With r2SCAN+rVV10, we obtain for WHg7As16 (P1, No. 1) (remark: the magnetic order is undecided) a magnetic moment per atom of 0.00 Bohr magnetons per atom.

With r2SCAN meta-GGA, we obtain for Li7AsN4 (P-43m, No. 215) a magnetic moment per atom of 0.00 Bohr magnetons per atom.

With r2SCAN+rVV10, we obtain for Ag2HgSiTeSe3 (Cm, No. 8) a magnetic moment per atom of 0.00 Bohr magnetons per atom.

Calculations on RbNa3Ag8 (P3m1) with r2SCAN meta-GGA yield a magnetic moment per atom of 0.00 Bohr magnetons per atom.

Calculations on KNbSBr4 (C2, No. 5) with HSE06+D3 yield a magnetic moment per atom of 0.00 Bohr magnetons per atom.

With r2SCAN meta-GGA, we obtain for NaMo6Se8 (R-3, No. 148) a magnetic moment per atom of 0.00 Bohr magnetons per atom.

Calculations on CuIn3P2Te2 (P-4m2, No. 115) with r2SCAN meta-GGA yield a magnetic moment per atom of 0.00 Bohr magnetons per atom.

Calculations on Ti3GeC (Cmcm, No. 63) with r2SCAN meta-GGA yield a magnetic moment per atom of 0.00 Bohr magnetons per atom.

With r2SCAN+U+rVV10, we obtain for NiTeO4 (P2_1/c, No. 14) a magnetic moment per atom of 0.00 Bohr magnetons per atom.

With r2SCAN meta-GGA, we obtain for MgPdAl (Pnma, No. 62) a magnetic moment per atom of 0.00 Bohr magnetons per atom.

With r2SCANh, we obtain for Lu7GaTa8O32 (C2, No. 5) a magnetic moment per atom of 0.00 Bohr magnetons per atom.

Calculations on La3YO6 (Ia-3, No. 206) with r2SCAN+rVV10 yield a magnetic moment per atom of 0.00 Bohr magnetons per atom.

With r2SCAN meta-GGA, we obtain for PtSnS (P213) a magnetic moment per atom of 0.00 Bohr magnetons per atom.

Calculations on La2Si3O9 (C2/c, No. 15) with HSE06 hybrid DFT yield a magnetic moment per atom of 0.00 Bohr magnetons per atom.

With r2SCAN+rVV10, we obtain for Cu3Sn (P6_3/mmc, No. 194) a magnetic moment per atom of 0.00 Bohr magnetons per atom.

With r2SCAN meta-GGA, we obtain for Ba3ThRu2O9 (C2/c, No. 15) a magnetic moment per atom of 0.00 Bohr magnetons per atom.

With r2SCAN meta-GGA, we obtain for zinc sulfate (ZnSO4) (Pnma, No. 62) a magnetic moment per atom of 0.00 Bohr magnetons per atom.

Calculations on Pd4Ge (P-1, No. 2) with r2SCAN meta-GGA yield a magnetic moment per atom of 0.00 Bohr magnetons per atom.

With r2SCAN meta-GGA, we obtain for Li2ZnF4 (P4_122, No. 91) a magnetic moment per atom of 0.00 Bohr magnetons per atom.

With optB86b-vdW, we obtain for hexagonal GST-147 a magnetic moment per atom of 0.00 Bohr magnetons per atom.

With r2SCAN+rVV10, we obtain for Hf3SiO (Cmcm, No. 63) a magnetic moment per atom of 0.00 Bohr magnetons per atom.

Calculations on NbRe (Cmmm) with DFT (PBEsol) yield a magnetic moment per atom of 0.00 Bohr magnetons per atom.

With r2SCAN meta-GGA, we obtain for Ti2N (P-31m) a magnetic moment per atom of 0.00 Bohr magnetons per atom.

With r2SCAN meta-GGA, we obtain for ScNiCu2 (R-3m, No. 166) a magnetic moment per atom of 0.00 Bohr magnetons per atom.

Calculations on AgHg2InS4 (I-4, No. 82) with r2SCAN+rVV10 yield a magnetic moment per atom of 0.00 Bohr magnetons per atom.

With r2SCAN meta-GGA, we obtain for Y2Ni3IrGe4 (P4mm, No. 99) a magnetic moment per atom of 0.00 Bohr magnetons per atom.

With r2SCAN+rVV10, we obtain for Cs2K2OCl2 (I4/mmm) a magnetic moment per atom of 0.00 Bohr magnetons per atom.

Calculations on In2Hf4N3 (P-3m1, No. 164) with r2SCAN meta-GGA yield a magnetic moment per atom of 0.00 Bohr magnetons per atom.

Calculations on gadolinium oxytelluride (Gd2O2Te) (I4/mmm, No. 139) with r2SCAN meta-GGA yield a magnetic moment per atom of 0.00 Bohr magnetons per atom.

With DFT (PBEsol), we obtain for Sc5Ge2Te2 (Cmce, No. 64) a magnetic moment per atom of 0.00 Bohr magnetons per atom.

Calculations on CaCu2Al3 (P6/mmm, No. 191) with r2SCAN meta-GGA yield a magnetic moment per atom of 0.00 Bohr magnetons per atom.

Calculations on CaFeO(AsO4) (P-1) with r2SCAN+U yield a magnetic moment per atom of 0.00 Bohr magnetons per atom.